Computed values

| Crystal | Case | Functional | Remark | Result |
|---|---|---|---|---|
| gaseous BH2 | name: boron dihydride | B2GP-PLYP-D3(BJ)//ωB97X-D3(BJ) | not checked against measurements | vertical ionisation energy (VIE) 9.02 eV; EA (vertical) 0.12 eV |
| gaseous Te(vinyl) | name: vinyltellurium | ωB97M-V//ωB97X-D3(BJ) | not checked against measurements | vertical ionisation energy (VIE) 8.29 eV; IP_ad 8.27 eV; EA (vertical) 1.82 eV; adiabatic electron affinity 1.89 eV; first VDE of the corresponding monoanion 1.88 eV |
| gaseous Mo(O)H | name: hydridooxomolybdenum | r2SCAN-D4//ωB97X-D3(BJ) | not checked against measurements | vertical ionisation energy (VIE) 8.19 eV; IP_ad 8.02 eV; EA (vertical) 0.99 eV |
| gaseous InClBr | name: bromochloroindium | r2SCAN-D4//ωB97X-D3(BJ) | not checked against measurements | vertical ionisation energy (VIE) 8.96 eV; IP_ad 8.08 eV; EA (vertical) 2.59 eV; adiabatic electron affinity 3.20 eV; first VDE of the corresponding monoanion 3.53 eV |
| gaseous ClNO2 | name: nitryl chloride | CCSD(T)//ωB97X-D3(BJ) | not checked against measurements | vertical ionisation energy (VIE) 12.37 eV; adiabatic IP (cation fragments into a weakly bound complex) 10.70 eV; EA (vertical) 0.46 eV; EA (adiabatic, highly elongated anion geometry) 2.48 eV; vertical photodetachment energy of the anion (markedly stretched structure) 3.74 eV |
| gaseous ScH | name: scandium monohydride | B2GP-PLYP-D3(BJ)//ωB97X-D3(BJ) | not checked against measurements; a ground state's spin is unsure; not a one-electron transition, so may not be a spectrum's first strong band | vertical ionisation energy (VIE) 6.25 eV |
| gaseous AlH3(AsH3) | name: (arsine)trihydridoaluminium | PBE0-D3(BJ)//ωB97X-D3(BJ) | not checked against measurements | vertical ionisation energy (VIE) 10.07 eV; IP_ad 8.94 eV; adiabatic electron affinity (anion is a weakly bound complex of fragments) 0.64 eV; vertical electron detachment energy of the weakly bound anionic fragment complex 2.85 eV |
| gaseous ZrCp(NH2)3 | name: triamido(cyclopentadienyl)zirconium | r2SCAN-D4//ωB97X-D3(BJ) | not checked against measurements | vertical ionisation energy (VIE) 7.94 eV; IP_ad 7.47 eV |
| gaseous TaF5 | name: tantalum pentafluoride | PBE0-D3(BJ)//ωB97X-D3(BJ) | not checked against measurements | vertical ionisation energy (VIE) 14.59 eV; IP_ad 13.26 eV; EA (vertical) 0.40 eV; adiabatic electron affinity 1.10 eV; first VDE of the corresponding monoanion 2.53 eV |
| gaseous TaCl4(StBu) | name: (tert-butanethiolato)tetrachlorotantalum | B2GP-PLYP-D3(BJ)//ωB97X-D3(BJ) | not checked against measurements | vertical ionisation energy (VIE) 9.64 eV; IP_ad 8.50 eV; EA (vertical) 2.13 eV; adiabatic electron affinity 2.39 eV; first VDE of the corresponding monoanion 2.59 eV |
| gaseous Sr(allyl)2 | name: bis(allyl)strontium | PBE0-D3(BJ)//ωB97X-D3(BJ) | not checked against measurements | vertical ionisation energy (VIE) 6.77 eV; IP_ad 6.42 eV; adiabatic electron affinity 0.48 eV; first VDE of the corresponding monoanion 0.70 eV |
| gaseous TiCl3 | name: titanium trichloride | r2SCAN-D4//ωB97X-D3(BJ) | - | vertical ionisation energy (VIE) 8.87 eV |
| gaseous SiH(SH) | name: hydrido(sulfanyl)silicon | ωB97M-V//ωB97X-D3(BJ) | not checked against measurements | vertical ionisation energy (VIE) 9.19 eV; IP_ad 8.82 eV; EA (vertical) 0.51 eV; adiabatic electron affinity 0.70 eV; first VDE of the corresponding monoanion 0.79 eV |
| gaseous InH2Ph | name: dihydrido(phenyl)indium | ωB97M-V//ωB97X-D3(BJ) | not checked against measurements | vertical ionisation energy (VIE) 9.11 eV; IP_ad 8.55 eV; EA (vertical) 0.30 eV; adiabatic electron affinity 0.63 eV; first VDE of the corresponding monoanion 1.30 eV |
| gaseous FeI(CO)4 | name: tetracarbonyliodoiron | ωB97M-V//ωB97X-D3(BJ) | not checked against measurements | vertical ionisation energy (VIE) 8.06 eV; IP_ad 7.88 eV |
| gaseous SeOBr2 | name: dibromooxoselenium | r2SCAN-D4//ωB97X-D3(BJ) | not checked against measurements | vertical ionisation energy (VIE) 10.38 eV; IP_ad 10.28 eV; EA (vertical) 1.36 eV; adiabatic electron affinity 3.01 eV; first VDE of the corresponding monoanion 4.10 eV |
| gaseous CrO3 | name: chromium trioxide | B2GP-PLYP-D3(BJ)//ωB97X-D3(BJ) | not checked against measurements; the double hybrid and the other functionals disagree; an electronic state is unsure | vertical ionisation energy (VIE) 15.43 eV |
| gaseous MoCp(CO)2(NO) | name: dicarbonyl(cyclopentadienyl)(nitrosyl)molybdenum | ωB97M-V//ωB97X-D3(BJ) | not checked against measurements; the double hybrid and the other functionals disagree | vertical ionisation energy (VIE) 7.74 eV; IP_ad 7.39 eV |
| gaseous MoCl5(SMe) | name: pentachloro(methanethiolato)molybdenum | r2SCAN-D4//ωB97X-D3(BJ) | not checked against measurements | vertical ionisation energy (VIE) 8.48 eV; adiabatic ionisation potential (AIP) for forming the rearranged cation 7.89 eV; EA (vertical) 3.17 eV; adiabatic electron affinity 4.39 eV; first VDE of the corresponding monoanion 4.16 eV |
| gaseous AlBr3(NHMe2) | name: tribromo(dimethylamine)aluminium | B2GP-PLYP-D3(BJ)//ωB97X-D3(BJ) | not checked against measurements | vertical ionisation energy (VIE) 9.83 eV; IP_ad 9.29 eV; adiabatic electron affinity -0.01 eV; first VDE of the corresponding monoanion 1.74 eV |
| gaseous SbMe2(NHMe) | name: dimethyl(methylamido)antimony | r2SCAN-D4//ωB97X-D3(BJ) | not checked against measurements | vertical ionisation energy (VIE) 8.02 eV; IP_ad 7.30 eV |
| gaseous CaS | name: calcium monosulfide | CCSD(T)//ωB97X-D3(BJ) | not checked against measurements | vertical ionisation energy (VIE) 6.89 eV; IP_ad 6.67 eV; EA (vertical) 1.30 eV; adiabatic electron affinity 1.42 eV; first VDE of the corresponding monoanion 1.41 eV |
| gaseous CoHCl | name: chlorohydridocobalt | CCSD(T)//ωB97X-D3(BJ) | not checked against measurements | vertical ionisation energy (VIE) 10.78 eV; adiabatic ionisation potential (AIP) for forming the rearranged cation 8.70 eV; EA (vertical) 2.02 eV; adiabatic electron affinity 2.01 eV; first VDE of the corresponding monoanion 2.05 eV |
| gaseous B(OiPr) | name: isopropoxoboron | B2GP-PLYP-D3(BJ)//ωB97X-D3(BJ) | not checked against measurements | vertical ionisation energy (VIE) 8.78 eV; IP_ad 8.41 eV |
| gaseous AlCl(NEtMe) | name: chloro(ethylmethylamido)aluminium | CCSD(T)//ωB97X-D3(BJ) | not checked against measurements | vertical ionisation energy (VIE) 7.83 eV; adiabatic ionisation potential (AIP) for forming the rearranged cation 6.61 eV; EA (vertical) 1.19 eV; adiabatic electron affinity 1.80 eV; first VDE of the corresponding monoanion 2.23 eV |
| gaseous ZrCl4(OMe2) | name: tetrachloro(dimethyl ether)zirconium | B2GP-PLYP-D3(BJ)//ωB97X-D3(BJ) | not checked against measurements | vertical ionisation energy (VIE) 10.91 eV; IP_ad 9.76 eV; EA (vertical) 0.72 eV; adiabatic electron affinity 1.16 eV; first VDE of the corresponding monoanion 1.50 eV |
| gaseous Nb(O)H2 | name: dihydridooxoniobium | r2SCAN-D4//ωB97X-D3(BJ) | not checked against measurements | vertical ionisation energy (VIE) 8.41 eV; EA (vertical) 0.93 eV; adiabatic electron affinity 1.45 eV; first VDE of the corresponding monoanion 1.91 eV |
| gaseous ZnMe(NiPr2) | name: (diisopropylamido)(methyl)zinc | r2SCAN-D4//ωB97X-D3(BJ) | not checked against measurements | vertical ionisation energy (VIE) 7.06 eV; IP_ad 6.84 eV |
| gaseous (SiF3)2O | name: hexafluorodisiloxane | CCSD(T)//ωB97X-D3(BJ) | - | vertical ionisation energy (VIE) 14.74 eV; IP_ad 13.31 eV |
| gaseous ZrS2 | name: zirconium disulfide | PBE0-D3(BJ)//ωB97X-D3(BJ) | not checked against measurements | vertical ionisation energy (VIE) 8.29 eV; IP_ad 7.99 eV; EA (vertical) 2.05 eV; adiabatic electron affinity 2.15 eV; first VDE of the corresponding monoanion 2.23 eV |
| gaseous SiMe3(OEt) | name: ethoxytrimethylsilane | r2SCAN-D4//ωB97X-D3(BJ) | not checked against measurements | vertical ionisation energy (VIE) 9.13 eV; IP_ad 8.80 eV |
| gaseous BCpCl2 | name: dichloro(cyclopentadienyl)borane | B2GP-PLYP-D3(BJ)//ωB97X-D3(BJ) | not checked against measurements | vertical ionisation energy (VIE) 8.72 eV; IP_ad 8.42 eV; adiabatic electron affinity 0.68 eV; first VDE of the corresponding monoanion 1.47 eV |